According to HISS, S on the I site (site 1 of 2) in NbBr2I2 (space group #71) (1 out of 16) has a calculated widest gap near the Fermi level of 1.790 eV, a calculated gap between filled and empty levels of 1.790 eV, a net spin moment of the cell of 1 μB and a largest spin moment on one atom of 0.358 μB.